DFT results

## the reaction MoO2* → MoO* + O* on Mo(111)
harmonic transition-state theory on rev-vdW-DF2 results
remark: this method missed its lab check on barriers
log10 of the forward rate constant in s⁻¹ (200 °C): 1.3
log10 of the forward rate constant in s⁻¹ (300 °C): 3.4
log10 of the forward rate constant in s⁻¹ (400 °C): 4.8
log10 of the backward rate constant in s⁻¹ (300 °C, per site at unit coverages): 7.1

## CH2CHCHCH2O* → CH2CHCHCHO* + H* on Rh(111)
harmonic transition-state theory on r2SCAN+rVV10//rev-vdW-DF2 results
remark: the same calculation in rev-vdW-DF2 missed its lab check on barriers; the slab's lower magnetic state isn't used
log10 of the forward rate constant in s⁻¹ (200 °C): 12.3
log10 of the forward rate constant in s⁻¹ (300 °C): 12.4
log10 of the forward rate constant in s⁻¹ (400 °C): 12.6
log10 of the backward rate constant in s⁻¹ (300 °C, per site at unit coverages): 5.2

## formation of iPr-amd* and BH2* from BH2N(C(CH3)(NCH(CH3)2))(CH(CH3)2)* on the (111) surface of copper, iPr-amd: N,N'-diisopropylacetamidinate
harmonic transition-state theory on RPBE//rev-vdW-DF2 results
remark: the reactant is unbound in this method, so this means little
log10 of the forward rate constant in s⁻¹ (200 °C): -0.5
log10 of the forward rate constant in s⁻¹ (300 °C): 1.9
log10 of the forward rate constant in s⁻¹ (400 °C): 3.6

## CCCHCHC(C)CC* → CHCHCC* + CCCC* on Ru(10-15)
harmonic transition-state theory on RPBE//rev-vdW-DF2 results
log10 of the forward rate constant in s⁻¹ (200 °C): -1.4
log10 of the forward rate constant in s⁻¹ (300 °C): 1.2
log10 of the forward rate constant in s⁻¹ (400 °C): 3.1
log10 of the backward rate constant in s⁻¹ (300 °C, per site at unit coverages): 1.5

## reaction Ir(MeCp)* → Ir(cyclo[C(CH2)CHCHCHCH])* + H* on Ir(111)
harmonic transition-state theory on rev-vdW-DF2 results
remark: this method missed its lab check on barriers; the barrier may be too low, as DFT didn't follow the whole path
log10 of the forward rate constant in s⁻¹ (200 °C): 3.4
log10 of the forward rate constant in s⁻¹ (300 °C): 4.9
log10 of the forward rate constant in s⁻¹ (400 °C): 6.0
log10 of the backward rate constant in s⁻¹ (300 °C, per site at unit coverages): 5.9

## CNH2(ads) → CNH(ads) + H(ads) on NiSi(010) (Ni/Si termination, b < a < c)
harmonic transition-state theory on rev-vdW-DF2 results
remark: this method missed its lab check on barriers
log10 of the forward rate constant in s⁻¹ (200 °C): 3.6
log10 of the forward rate constant in s⁻¹ (300 °C): 5.3
log10 of the forward rate constant in s⁻¹ (400 °C): 6.5
log10 of the backward rate constant in s⁻¹ (300 °C, per site at unit coverages): 5.3

## the reaction SiCl3CH3* → SiCl2CH3* + Cl* on Si-terminated C49-TiSi2(021) (axes a < c < b)
harmonic transition-state theory on rev-vdW-DF2 results
remark: this method missed its lab check on barriers
log10 of the forward rate constant in s⁻¹ (200 °C): 4.6
log10 of the forward rate constant in s⁻¹ (300 °C): 5.9
log10 of the forward rate constant in s⁻¹ (400 °C): 6.8
log10 of the backward rate constant in s⁻¹ (300 °C, per site at unit coverages): -3.0
log10 of the reaction probability per collision from the gas (300 °C): -7.2

## the reaction Mo(NH)F2* → Mo(HF)NF* on Mo/N-terminated β-Mo2N(001)
harmonic transition-state theory on optB88-vdW//rev-vdW-DF2 results
remark: the same calculation in rev-vdW-DF2 missed its lab check on barriers; no saddle, and the path may rise further
log10 of the forward rate constant in s⁻¹ (200 °C): -5.0
log10 of the forward rate constant in s⁻¹ (300 °C): -1.6
log10 of the forward rate constant in s⁻¹ (400 °C): 0.7

## ligand dissociation step NiO(Me-amd)(ad) → NiO(ad) + Me-amd(ad) on nickel (111), Me-amd: N,N'-dimethylacetamidinate
harmonic transition-state theory on rev-vdW-DF2 results
remark: this method missed its lab check on barriers
log10 of the forward rate constant in s⁻¹ (200 °C): 5.1
log10 of the forward rate constant in s⁻¹ (300 °C): 6.6
log10 of the forward rate constant in s⁻¹ (400 °C): 7.6
log10 of the backward rate constant in s⁻¹ (300 °C, per site at unit coverages): 11.0

## elementary step MoOI2* → MoOI* + I* on Si-terminated MoSi2(10-11) (hexagonal phase)
harmonic transition-state theory on r2SCAN+rVV10//rev-vdW-DF2 results
remark: the same calculation in rev-vdW-DF2 missed its lab check on barriers; the barrier may be too low, as DFT didn't follow the whole path
log10 of the forward rate constant in s⁻¹ (200 °C): 5.6
log10 of the forward rate constant in s⁻¹ (300 °C): 6.7
log10 of the forward rate constant in s⁻¹ (400 °C): 7.5